Calculated properties

At the r²SCAN level, Ti₆CuZn (P4/mmm, #123) shows a V/N of 15.9 Å³/atom. At the r2SCAN+rVV10 level, RbCmSiS₄ (Pnma, #62) shows a computed smallest direct band-gap energy E_g,dir of 2.97 eV. According to r²SCAN, Li₂PbCdO₄ (I4̄2m, #121) has an ab-plane effective electron mass of 0.26 m_e and a conduction-band effective mass along c of 0.27 m_e. At the r2SCAN+rVV10 level, Sn₃GeS₆ (P2₁/m, #11) shows an electron band mass of 1.10 m_e. At the r2SCAN shifted to the HSE06 gap level, Rb2LiAg3F12 (R-3) shows a refractive index perpendicular to the c axis at 589 nm of 1.67 and a c-axis refractive index at 589 nm of 1.83. According to r²SCAN, La₃GdHf₄O₁₄ (R3̄m, #166) has an E_form of -3.83 eV atom⁻¹. According to r²SCAN, Cu₂PtAl (F4̄3m, #216) has an E_form of -0.49 eV atom⁻¹. According to r2SCAN+rVV10, C3H10N10O (P-1) has a single-crystal elastic constant C24 of 2.2 GPa, a single-crystal elastic constant C25 of -5.4 GPa, a single-crystal elastic constant C26 of 2.4 GPa, a single-crystal elastic constant C34 of -0.7 GPa, a single-crystal elastic constant C35 of -12.2 GPa and a single-crystal elastic constant C36 of 1.6 GPa. According to HSE, Er₃Au₃Sb₄ (I4̄3d, #220) (remark: 4f levels left out) has a computed smallest direct band-gap energy E_g,dir of 1.16 eV, a computed energy gap including spin-orbit interaction of 0.86 eV and a computed SOC-corrected minimum direct gap of 1.03 eV. At the r2SCAN+U+rVV10 level, Cs₃CuMn₂Cl₉ (C2/m, #12) shows a Cl 3p PDOS per atom integrated over occupied states of 5.7 and a band center ε_3p − E_VBM of occupied Cl states of -2.12 eV. At the r²SCAN level, TiRh2Cu (Pmmn) shows a Ti–Rh nearest-neighbor distance of 2.59 Å and a Rh–Cu nearest-neighbor distance of 2.60 Å. At the r²SCAN level, NaUO₂(BO₃) (Pbcm, #57) shows a U 6d PDOS per atom integrated over occupied states of 1.7, a band center ε_6d − E_VBM of occupied U states of -3.47 eV, a U 5f PDOS per atom integrated over occupied states of 2.5, a band center ε_5f − E_VBM of occupied U states of -1.84 eV, a B 2p PDOS per atom integrated over occupied states of 1.0 and a band center ε_2p − E_VBM of occupied B states of -4.31 eV. According to r²SCAN, HfTaNi₆ (P6̄m2, #187) has a ⟨q_Bader⟩(Hf) of 1.65 e, a ⟨q_Bader⟩(Ta) of 1.36 e and a ⟨q_Bader⟩(Ni) of -0.50 e. According to r²SCAN, Zr4Ru7Ge6 (Im-3m) has a Ge 4p PDOS per atom integrated over occupied states of 2.9 and a normalized first moment of the occupied Ge 4p projected density of states about E_F of -3.56 eV. At the r2SCAN+rVV10 level, HgGeSe (C2/m, #12) shows a L* value of 72, an a* coordinate in CIELAB color space of -2, a b* (CIELAB color) of 0.00 and a chroma in the CIE L*a*b* colour space of 2. At the r²SCAN level, Ta₄Fe₃ (P6/mmm, #191) shows a V/N of 15.0 Å³/atom. At the r²SCAN level, YPdZn₄ (F4̄3m, #216) shows a nearest-neighbour Zn–Zn distance of 2.55 Å, a Pd–Zn nearest-neighbor distance of 3.02 Å and an Y–Zn nearest-neighbor distance of 3.03 Å. According to r2SCAN+rVV10, C₄₀H₂₄F₄N₂O₈Rh₂ (P1̄, #2) has a single-crystal elastic constant C24 of 1.5 GPa, a single-crystal elastic constant C25 of -1.0 GPa, a single-crystal elastic constant C26 of -0.1 GPa, a single-crystal elastic constant C34 of -3.2 GPa, a single-crystal elastic constant C35 of 1.0 GPa and a single-crystal elastic constant C36 of 1.3 GPa. According to r²SCAN, CaCuN (P4/mmm, #123) has a Cu 3d PDOS per atom integrated over occupied states of 9.5, a normalized first moment of the occupied Cu 3d projected density of states about E_F of -3.55 eV, a N 2p PDOS per atom integrated over occupied states of 4.8 and a normalized first moment of the occupied N 2p projected density of states about E_F of -3.26 eV. At the r²SCAN level, Ca₃Pd₇Ga₂ (R3̄m, #166) shows a density of states at the Fermi level of 0.33 per eV per atom. According to r²SCAN, Sc₅S₂ (C2/c, #15) has an E_form of -1.12 eV atom⁻¹. According to r2SCAN+rVV10, C2H14F4O5SZr (P-1) has a Zr 4d PDOS per atom integrated over occupied states of 1.6, a band center ε_4d − E_VBM of occupied Zr states of -4.34 eV, a H 1s PDOS per atom integrated over occupied states of 0.5, a band center ε_1s − E_VBM of occupied H states of -5.71 eV, a C 2p PDOS per atom integrated over occupied states of 3.4 and a band center ε_2p − E_VBM of occupied C states of -4.45 eV. At the r²SCAN level, TiAl3-type TaNi₃ shows a single-crystal elastic constant C11 of 333 GPa, a single-crystal elastic constant C12 of 217 GPa, a single-crystal elastic constant C13 of 184 GPa, a single-crystal elastic constant C33 of 358 GPa, a single-crystal elastic constant C44 of 134 GPa and a single-crystal elastic constant C66 of 137 GPa. According to r²SCAN, MgCoSi₂ (Cmcm, #63) has a principal component of the electric field gradient at the magnesium site of -2.39 ×10²¹ V/m², an electric field gradient asymmetry η at the magnesium nucleus of 0.94, an absolute value of the nuclear quadrupole coupling constant of magnesium of 11.5 MHz, a highest zero-field quadrupole resonance frequency of the Mg nuclei of 3.07 MHz, a principal component of the electric field gradient at the cobalt site of 1.51 ×10²¹ V/m² and an electric field gradient asymmetry η at the cobalt nucleus of 0.67. According to r²SCAN, Fr₃Ru₂O₈ (R3̄m, #166) has a Ru-site μ_spin magnitude (incl. SOC) of 0.58 μB and a total spin mag. moment incl. SO coupling of 2.99 μB per formula unit. According to r²SCAN, Nb₅Se₈ (C2/m, #12) has a Nb 4d PDOS per atom integrated over occupied states of 4.1, a normalized first moment of the occupied Nb 4d projected density of states about E_F of -2.75 eV, a Se 4p PDOS per atom integrated over occupied states of 4.4 and a normalized first moment of the occupied Se 4p projected density of states about E_F of -3.53 eV. At the r²SCAN level, CsGa2P5O16 (Pc) shows a shear modulus μ of 39.1 GPa, a modulus of elasticity of 96.9 GPa, a Poisson's ratio σ of 0.24, a mass per unit volume of 3.47 g/cm3, a bulk modulus B of 60.1 GPa and a universal elastic anisotropy index of 0.19. According to r²SCAN, TaW5 (C2/m) has a nearest-neighbour W–W distance of 2.72 Å and a Ta–W nearest-neighbor distance of 2.78 Å. According to HSE, ZrRhAs (F4̄3m, #216) has a computed smallest direct band-gap energy E_g,dir of 1.98 eV and a computed energy gap including spin-orbit interaction of 1.66 eV. At the r²SCAN level, VCuGaAl (Pmmm, #47) shows a single-crystal elastic constant C44 of 111 GPa, a single-crystal elastic constant C55 of 89.9 GPa and a single-crystal elastic constant C66 of 103 GPa. At the HSE level, K₃Sc₂NpTe₆ (C2/m, #12) shows a computed smallest direct band-gap energy E_g,dir of 1.60 eV. At the r2SCAN+rVV10 level, KLiTiTe3 (P21/m) shows a Li–Te nearest-neighbor distance of 2.68 Å, a Ti–Te nearest-neighbor distance of 2.73 Å and a K–Te nearest-neighbor distance of 3.48 Å.